Simulation summary

## bare Ru(0001), C atom (bonded to H, 2 C and Ru, and to Ru of the surface) of intact adsorbed RuCp2, coverage 0.99 per nm²
PBEsol ΔSCF on r2SCAN+rVV10 geometries results
remark: its lab check passed, but had no case like this; partly dissociated, with a bond stretched by over 18%
core-level C 1s binding energy (from the Fermi level, calibrated to one measured line): 284.44 eV

## wurtzite GaN in P63mc, Li on Ga's site next to Sc on Ga's site, net spin 2 μB at charge 0 and 1 μB at charge -1
DD-r2SCAN results
remark: the spin is unsure
mass-weighted displacement ΔQ between the charge states (0/-1): 1.79 amu^½ Å
largest displacement of an atom between the charge states (0/-1): 0.17 Å

## ordered In0.25Al0.75As in P-43m, N_i defect, alloy with ordered site occupancies
r2SCAN with HSE06 band edges results
remark: a lower state may be missing
transition level above valence band (+1/0): 0.14 eV
transition level below conduction band (+1/0): 2.01 eV
transition level above valence band (0/-1): 0.99 eV
transition level below conduction band (0/-1): 1.16 eV
transition level above valence band (-1/-3): 1.77 eV
transition level below conduction band (-1/-3): 0.38 eV

## one Cl atom on suspended h-BN monolayer with a four-atom hole around a removed N and its three neighbours, 6 rim dangling bonds each capped by one H
transition-state theory on RPBE-D3(0) on r2SCAN+rVV10 geometries results
remark: not checked against measurements; the atom probably desorbs more easily than it passes; rough, by a factor of ten or more; no tunnelling
log10 of the rate of crossing the barrier through the sheet in s⁻¹ (from where it lands, 25 °C): -9.6
log10 of the rate of crossing the barrier through the sheet in s⁻¹ (from where it lands, 400 °C): 2.2

## In-Ga-Zn oxide (amorphous, 1:3:2 metal atomic ratio), Zn atom (bonded to 4 O; 2.36 Å from the defect) at interstitial H (charge +1; as a hydroxyl; nearest metals Ga at 2.3 Å, Zn at 2.4 Å, Zn at 2.4 Å, Ga at 2.7 Å and Zn at 2.7 Å)
r2SCAN results
remark: not checked against measurements; a learned potential made the glass; without the cell's charged background, about 0.2 eV higher per unit of positive charge; with the core hole its sign may differ
initial-state Zn 1s binding-energy shift (relative to its element's mean in the defect-free film): 0.09 eV
initial-state Zn 1s binding-energy shift (relative to the same atom without the defect): 0.21 eV

## In-Ga-Zn oxide (amorphous, 2:3:1 metal atomic ratio), O atom (neighbours Ga at 1.83 Å (which has 4 O), In at 2.11 Å (6 O), In at 2.19 Å (6 O)), defect-free, melt-quenched sample 3
HSE06 ΔSCF on r2SCAN geometries results
remark: not checked against measurements; a learned potential made the glass
core-level O 1s binding-energy shift (relative to its element's mean in the defect-free film): -0.61 eV

## O vacancy near the SiO2/polar-Al0.25Ga0.75N interfaces, 5.9 Å into the amorphous SiO2 from interface 1, the metal face, (0001), of Al0.25Ga0.75N against SiO2, total charge 0, reaction: among the atoms of Si-Si + a free H atom, a step that forms Si-H
HSE06 results
remark: one path at one site in one model; a more direct path may be much lower; the start was held apart, and is no minimum; a doubtful saddle; no saddle lies above both ends; not checked against measurements
forward barrier: 0.00 eV

## one O atom on free-standing graphene with a six-atom hole (one ring), position: landing site
r2SCAN+rVV10 results
distance from the sheet's mid-plane: 0.00 Å
Bader charge of O: -0.95 e
magnetic moment in the PAW sphere of O: 0.00 μB
shortest distance from the guest O to the sheet's C: 1.46 Å
largest displacement of an atom of the sheet: 0.28 Å
net spin moment: 0.00 μB

## the reaction Al(CH3CH(CH2)CH3)2* + Ni(tmeda)Cl2* → Al(CH3CH(CH2)CH3)2Cl* + Ni(tmeda)Cl* on Al-terminated NiAl(100), tmeda: tetramethylethylenediamine
harmonic transition-state theory on rev-vdW-DF2 results
remark: this method missed its lab check on barriers; the saddle has no imaginary mode on a rigid slab; the barrier may be far too high, as the path may not begin at the reactant's lowest pose
log10 of the forward rate constant in s⁻¹ (200 °C, per site at unit coverages): 3.3
log10 of the forward rate constant in s⁻¹ (300 °C, per site at unit coverages): 5.3
log10 of the forward rate constant in s⁻¹ (400 °C, per site at unit coverages): 6.6
log10 of the backward rate constant in s⁻¹ (300 °C, per site at unit coverages): 4.4

## gaseous Si(CF3)F, name: fluoro(trifluoromethyl)silicon
binary-encounter-Bethe (BEB) theory on Hartree-Fock orbitals with an ωB97M-V threshold results
remark: this method missed its lab check
peak total electron-impact ionization cross section: 7.76 Å²

## H/Ge(001)-(2×1), H-covered everywhere but the reaction site, reaction SiCl3* + H* → SiCl2* + HCl(g) (elimination from an adsorbed fragment; the group's Cl leaves with the other site's H, and its Si atom bonds to that site) at the two atoms of one dimer (Ge-SiCl3 and Ge-H), 2.56 nm² supercell
transition-state theory on ωB97M-V//r2SCAN+rVV10 with a CCSD(T) cluster correction results
remark: not checked against measurements
log10 of the rate constant of crossing the barrier in s⁻¹ (300 °C): -13.1
log10 of the rate constant of crossing the barrier in s⁻¹ (400 °C): -9.0
log10 of the rate constant of crossing the barrier in s⁻¹ (500 °C): -6.0

## amorphous oxide of Ga and Zn in the atomic ratio 2:1, O atom (bonded to 3 Ga at 1.82 to 2.03 Å), defect-free, melt-quenched sample 7
r2SCAN results
remark: such values missed their lab check; a learned potential made the glass
quadrupole coupling C_Q of ¹⁷O: 5.08 MHz
field-gradient asymmetry η: 0.47

## amorphous oxide of In and Ga in the atomic ratio 2:1, O atom (neighbours Ga at 1.90 Å (which has 5 O), Ga at 1.98 Å (6 O), In at 2.25 Å (6 O), In at 2.29 Å (6 O)), defect-free, melt-quenched sample 2, broadened by 1 eV, energy scale aligned to the experimental peak of ZnO
r2SCAN with half a core hole results
remark: such values missed their lab check; a learned potential made the glass
onset of the O K-edge absorption (where the cross-section reaches 0.25 Mb): 532.38 eV
centroid of the O K-edge absorption (over 528 to 548 eV): 539.05 eV
peak energy of the O K-edge absorption (1st of 2 peaks): 535.1 eV
peak energy of the O K-edge absorption (2nd of 2 peaks): 540.5 eV

## Ge dangling bond (backed by two Si and one Ge) with added NH2 near the interface of SiO2 on relaxed Si0.5Ge0.5(001), z = 0.9 Å into Si0.5Ge0.5, with z = 0 at interface 1
HISS results
remark: one site in one model; the site was built around H, so may be tight; a lower structure may be missing; not checked against measurements
binding energy (positive if bound) relative to a free NH2 radical (charge 0 before and after): 3.17 eV
binding energy (positive if bound) relative to a free NH2 radical (Fermi level at mid-gap of Si0.5Ge0.5): 3.17 eV
binding energy (positive if bound) relative to a free NH2 radical (Fermi level at the CBM of Si0.5Ge0.5): 2.59 eV

## In-Ga-Zn oxide (amorphous, 1:2:1 metal atomic ratio), In atom (neighbours O at 2.05, 2.18, 2.20, 2.21, 2.21 and 2.49 Å; nearest metal Ga at 3.11 Å; 4.61 Å from the defect) at an O vacancy (charge +1; the missing O was bonded to 3 Ga; nearest metals Ga at 1.8 Å, Ga at 1.9 Å, Ga at 2.2 Å, Zn at 2.8 Å and Ga at 3.5 Å)
r2SCAN results
remark: not checked against measurements; a learned potential made the glass; this method's Ga and In couplings were 30 to 70% too small in two measured radicals; the isotropic part lacks core polarization; this form is never the stable one in HSE06
isotropic ¹¹⁵In hyperfine coupling: 52.4 MHz
principal ¹¹⁵In hyperfine value (smallest in size): 51.5 MHz
principal ¹¹⁵In hyperfine value (middle in size): 51.8 MHz
principal ¹¹⁵In hyperfine value (largest in size): 53.8 MHz

## aqueous reaction in which water splits the Si-O bond of the Ti-silicate cluster Si(OH)3-OTi(OH)3, microsolvated by 3 additional waters, in pure water, associative channel
r2SCAN-D4/SMD//B3LYP-D4 results
remark: this method missed its lab check; the metal has fewer neighbors than in many solids, so may react far more easily than its film; the metal may hold too few waters; forms with a further bridge, which can be much lower, were left out
log10 of the Eyring rate per bond in s⁻¹ (25 °C, in pure water): 1.3

## Si(OH)3-Si(OH)3 + H2O in water, Si-Si bond cleavage (cluster model of silicon), microsolvated by 3 additional waters, in pure water, associative channel
ωB97M-V/SMD//B3LYP-D4 results
remark: this method missed its lab check
electronic energy of the product complex relative to the separated reactants: -191.1 kJ/mol

## beta-Ga2O3 in C2/m, Si_Ga-Zn_Ga, charge +1, spin 1/2, on the Ga site with 4 O at a mean 1.84 Å and the Ga site with 4 O at a mean 1.84 Å, about C1 symmetry, nucleus: Ga with 4 O at 1.82 to 1.87 Å, 3.26 Å from the atom with the most spin
DD-PBE0 on HSE06 geometries results
remark: the isotropic part lacks core polarization
isotropic ⁶⁹Ga hyperfine coupling a: -26.3 MHz
axial ⁶⁹Ga hyperfine coupling b (A∥ = a + 2b): 0.50 MHz

## complex between the products TaH4Br and HBr of the gas-phase TaH3Br2 + H2 protolysis, S = 0
r2SCAN-D4//ωB97X-D3(BJ) results
remark: not checked against measurements
enthalpy at 298 K relative to the separated reactants: 159.8 kJ/mol

## alpha-quartz SiO2 in P3221, S on O's site next to Sn on Si's site, charge +1, spin 1/2, about C1 symmetry, nucleus: O with 2 Si at 1.58 to 1.63 Å, 3.01 Å from the atom with the most spin
HSE06 results
principal ¹⁷O hyperfine value (smallest in size): 2.82 MHz
principal ¹⁷O hyperfine value (middle in size): 2.94 MHz
principal ¹⁷O hyperfine value (largest in size): -12.5 MHz
core-polarization part of the isotropic ¹⁷O hyperfine coupling: 4.07 MHz

## amorphous In-Zn oxide (In:Zn = 2:1), In atom (bonded to 5 O; to 6 O without the defect; 3.66 Å from the defect) at an O vacancy (charge 0; the missing O was bonded to 3 In and 1 Zn; nearest metals In at 1.6 Å, Zn at 1.8 Å, In at 2.0 Å, In at 2.9 Å and In at 3.7 Å)
HSE06 on r2SCAN geometries results
remark: such values missed their lab check, which had only other elements; a learned potential made the glass; includes a lasting rearrangement of the glass
quadrupole coupling C_Q of ¹¹⁵In: -97 MHz

## amorphous oxide of Ga and Zn in the atomic ratio 5:1, Ga atom (bonded to 4 O at 1.82 to 1.87 Å) (the lower in coupling of 2 such), defect-free, melt-quenched sample 8
HSE06 on r2SCAN geometries results
remark: such values missed their lab check; a learned potential made the glass
quadrupole coupling C_Q of ⁷¹Ga: -13.1 MHz

## rutile (TiO2), Tc_Ti defect, charge +2, spin 1/2, about C2 symmetry, nucleus: Ti with 6 O at 1.93 to 2.07 Å, 3.63 Å from the atom with the most spin, mean of 4 alike
HSE06 results
remark: hardly checked against measurements for such a metal
isotropic ⁴⁷Ti hyperfine coupling a: -2.85 MHz
axial ⁴⁷Ti hyperfine coupling b (A∥ = a + 2b): -0.39 MHz

## In-Ga-Zn oxide (amorphous, 2:1:3 metal atomic ratio), Zn atom (bonded to 4 O at 1.91 to 2.07 Å), defect-free, melt-quenched sample 3
r2SCAN results
remark: such values missed their lab check; a learned potential made the glass; the sign means little, as η is near 1
quadrupole coupling C_Q of ⁶⁷Zn: 18.6 MHz
field-gradient asymmetry η: 0.90

## reaction Ti(CH3CH(CH3)O)3* → Ti(CH3CH(CH3)O)2* + CH3CH(CH3)O* on Si/Ti-terminated C54-TiSi2(131) (axes a < b < c)
rev-vdW-DF2 results
remark: this method puts whole depositions too far uphill
reaction energy (each species adsorbed separately): 0.25 eV

## bixbyite Y2O3, Hf_Y-H_i, charge -1, spin 1/2, on the Y site with 6 O at a mean 2.28 Å, about C1 symmetry, nucleus: H with 4 Y at 2.28 to 2.37 Å and 5 O at 2.54 to 2.61 Å, part of the defect, 4.23 Å from the atom with the most spin
HSE06 results
isotropic ¹H hyperfine coupling a: 0.12 MHz
axial ¹H hyperfine coupling b (A∥ = a + 2b): 0.40 MHz
net spin on the atom (in its Voronoi cell): 0.000 electrons

## InP in F-43m, Si_In at the perfect screw dislocation, Burgers vector 1/2⟨110⟩, line along ⟨110⟩, core structure: glide set, reconstructed with a double period, one defect per 16.7 Å of line
r2SCAN results
remark: this method missed its lab check in Si
binding energy to the dislocation (positive if they attract, Fermi level 0.25 eV above the valence band): 0.21 eV
binding energy to the dislocation (positive if they attract, Fermi level 0.93 eV above the valence band): 0.24 eV

## 4H-SiC in P63mc, Mg on Si's site next to a vacancy of Si, on the quasi-cubic site of Si and the quasi-cubic site of Si, net spin 1 μB at charge -1 and 2 μB at charge -2, in a metastable form at charge -2
HISS results
remark: the same atoms are lower as another defect; may be a broken-symmetry spin state; the spin is unsure; the pair isn't bound at some charges; such barriers missed their lab check, and real ones can be far lower
classical capture barrier from the configuration-coordinate curves (electron capture at charge -1): 2.16 eV
Marcus capture barrier (electron capture at charge -1): 0.41 eV
Marcus capture barrier (hole capture at charge -2): 0.98 eV

## rhombohedral LaAlO3, K_i defect, in the lowest-energy configuration along its migration path
r2SCAN results
remark: rough, as the host's stress is far from linear; a rival form or path lies close; not checked against measurements
relaxation volume (charge +1, Fermi level at the valence band top): 26.6 Å³
relaxation volume (charge +1, Fermi level at the conduction band bottom): 25.6 Å³

## (0001)-oriented beta-Si3N4 with surface concentrations of 6.0 NH2/nm2 and 6.0 NH/nm2, reaction N-H* + ZrCp(NMe2)3 → N-Zr(NMe2)3* + CpH (first ligand exchange), cell area 1.50 nm²
transition-state theory on rev-vdW-DF2//r2SCAN+rVV10 results
remark: r2SCAN+rVV10 missed its lab check on barriers; a higher saddle may lie on the way
log10 of the rate constant of crossing the barrier in s⁻¹ (from the adsorbed state, 100 °C): -11.8
log10 of the rate constant of crossing the barrier in s⁻¹ (from the adsorbed state, 200 °C): -6.6
log10 of the rate constant of crossing the barrier in s⁻¹ (from the adsorbed state, 300 °C): -3.2
log10 of the rate constant of crossing the barrier in s⁻¹ (from the adsorbed state, 400 °C): -0.8

## wurtzite ZnO in P6_3mc, P_O defect
r2SCAN results
distance from the P atom to its nearest neighbour, O (charge +3): 1.58 Å
displacement of the P atom from the lattice site (charge +3): 2.29 Å

## NH2OH + Si(GeH3)4 reaction yielding Si(GeH3)3(ONH2) + GeH4 in water, 1 molar in pure water, molecules treated as undissociated, explicit solvent omitted
PBE0-D3(BJ)/SMD//B3LYP-D4 results
remark: checked against only a few measurements
Gibbs energy of reaction at 25 °C: -14.3 kJ/mol